Simulation summary

## the reaction Mo(PF3)6(g) + 18 HCHO(g) → Mo(s) + 18 CO(g) + 6 PH3(g) + 18 HF(g)
r²SCAN+rVV10//rev-vdW-DF2 results
remark: this method missed its lab check, putting depositions too far uphill
electronic reaction energy ΔE_r: 21.03 eV
ΔG at 200 °C with each gas at 1 bar: 2.87 eV
ΔG at 300 °C with each gas at 1 bar: -0.51 eV
ΔG at 400 °C with each gas at 1 bar: -3.88 eV

## the reaction Ru(dmbd)(CO)3(g) + 15 H2O(g) → Ru(s) + 9 CO2(g) + 20 H2(g), dmbd: 2,3-dimethylbutadiene
RPBE//rev-vdW-DF2 results
remark: this method missed its lab check, putting depositions too far uphill
electronic reaction energy ΔE_r: 5.98 eV
ΔG at 200 °C with each gas at 1 bar: -4.05 eV
ΔG at 300 °C with each gas at 1 bar: -5.40 eV
ΔG at 400 °C with each gas at 1 bar: -6.80 eV